DFT (PBE) predicts that the (11-20) Pb<sub>4</sub>S<sub>2</sub>SeTe surface (R3m) (6.6 Å thick film) has a mean distance to the closest neighbouring atom of 2.760 angstrom, a slab thickness between the outermost nuclei of 4.731 angstrom and a minimum distance between any two atoms of 2.536 angstrom. DFT (PBE) gives the (010) NbTaAsP surface (Imm2) (6.8 Å thick film) a mean distance to the closest neighbouring atom of 2.521 angstrom, a slab thickness between the outermost nuclei of 5.645 angstrom and a minimum distance between any two atoms of 2.472 angstrom. DFT (PBEsol) predicts that the (11-20) surface of wurtzite AlN (P63mc) (9.4 Å film) has a mean distance to the closest neighbouring atom of 1.844 angstrom, a slab thickness between the outermost nuclei of 7.776 angstrom and a minimum distance between any two atoms of 1.792 angstrom. PBE+D3(BJ) gives a free-standing 2D crystal of WNbTe4 (Cm, monoclinic) (1 monolayer) a mean distance to the closest neighbouring atom of 2.738 angstrom, a height difference Δz between the highest and lowest atoms of 3.856 angstrom, a cell parameter a of 3.537 angstrom and a length of lattice vector b of 6.132 angstrom. DFT (PBE) predicts that a (110) film of YCu (about 7 Å thick, with Sc for the outermost Y) has a mean distance to the closest neighbouring atom of 2.830 angstrom, a height difference Δz between the highest and lowest atoms of 4.473 angstrom and a distance from a substituted site to the nearest host atom in the film of 2.833 angstrom. DFT (PBE) predicts that a (100) film of KAlF4 (about 7 Å thick (on the ordered crystal's own axes), with Br for the outermost F) has a mean distance to the closest neighbouring atom of 1.999 angstrom, a height difference Δz between the highest and lowest atoms of 7.974 angstrom and a distance from a substituted site to the nearest host atom in the film of 2.332 angstrom. DFT (PBEsol) gives the (11-20) NbTiCN surface (R3m) (4.6 Å thick film) a mean distance to the closest neighbouring atom of 2.079 angstrom, a slab thickness between the outermost nuclei of 3.163 angstrom and a minimum distance between any two atoms of 2.016 angstrom. DFT (PBE) gives the (0001) hexagonal Y<sub>2</sub>O<sub>3</sub> surface (P-3m1) (5.9 Å thick film) a mean distance to the closest neighbouring atom of 2.289 angstrom, a slab thickness between the outermost nuclei of 4.250 angstrom and a minimum distance between any two atoms of 2.215 angstrom. DFT (PBEsol) predicts that the (010) AlIn<sub>4</sub>P<sub>3</sub>Sb<sub>2</sub> surface (Cm) (8.5 Å thick film) has a mean distance to the closest neighbouring atom of 2.520 angstrom, a slab thickness between the outermost nuclei of 7.564 angstrom and a minimum distance between any two atoms of 2.328 angstrom. DFT (r2SCAN) gives a (100) slab of strontium titanium tin oxide (Sr<sub>2</sub>TiSnO<sub>6</sub>) (I4/m) (5.6 Å thick film) a mean distance to the closest neighbouring atom of 2.012 angstrom, a slab thickness between the outermost nuclei of 4.800 angstrom and a minimum distance between any two atoms of 1.758 angstrom. DFT (r2SCAN) predicts that the (100) HfSi<sub>4</sub>C<sub>5</sub> surface (I-4) (10.6 Å thick film) has a mean distance to the closest neighbouring atom of 1.871 angstrom, a slab thickness between the outermost nuclei of 9.660 angstrom and a minimum distance between any two atoms of 1.768 angstrom. DFT (PBEsol) gives the (11-20) ordered AlP<sub>0.5</sub>Sb<sub>0.5</sub> surface (P3m1) (12.3 Å thick film) a mean distance to the closest neighbouring atom of 2.426 angstrom, a slab thickness between the outermost nuclei of 11.43 angstrom and a minimum distance between any two atoms of 2.313 angstrom.